a shorted capacitor of wurtzite Al0.67Sc0.33N (0001) between Pt(111) electrodes, 8 cation planes thick, ordered alloy with zigzag chains of the rarer cation, fcc Pt strained to fit the film, single domain, with In in place of all the outermost cations at its top interface, polarized toward the top interface
functional: LDA on r2SCAN+rVV10 geometries
remark: the same calculation in HSE06 missed its lab check; a band edge is near the Fermi level in r2SCAN+rVV10, so carriers may spill into the film
electron SBH at the interface on the tail side of the polarization vector: 1.64 eV
Φ_n (P pointing toward the interface): 2.83 eV
hole barrier height for polarization directed away from the interface: 1.26 eV
E_F − E_V at the interface that the polarisation points towards: 0.07 eV

cristobalite-like GeSe2 (I-42d), interstitial W
functional: r2SCAN+rVV10
remark: the spin is unsure; a lower state may be missing
on-site magnetic moment of W in the -3 charge state, integrated over the PAW sphere: 0.68 μB

non-crystalline Al₂O₃ on top of a single WSe₂ monolayer, Al atom (bonded to 4 O at 1.68 to 1.84 Å; 1.7 Å from the defect's centre; 2.4 Å into the amorphous Al2O3 from the interface) at an O dangling bond (backed by two Al) (charge -1; 1.5 Å into the amorphous Al2O3 from the interface) in a stack
functional: PBEsol ΔSCF on HSE06+D3(BJ) geometries
remark: atoms' shifts narrowly missed their lab check; one small model of the interface; the frozen core made Al's shifts 12% off in test molecules
Al 2p core-level shift relative to the same atom in the defect-free structure: -1.33 eV
Al 2p ΔBE, initial-state part (with defect minus without, same atom): -1.31 eV
screening part of the defect-induced Al 2p core-level shift (same atom, with vs. without the defect): -0.02 eV

ordered Hf₀.₅Zr₀.₅O₂ (Pc, monoclinic), Ga_Hf-Si_Hf, polar orthorhombic phase, Hf and Zr in alternate (001) planes, charge 0, spin 1/2, about C1 symmetry, nucleus: Si with 6 O at 1.74 to 1.91 Å, part of the defect, 1.74 Å from the atom with the most spin
functional: r2SCAN on HSE06 geometries
remark: a lower, rearranged state exists
Voronoi spin population of the atom: -0.013 electrons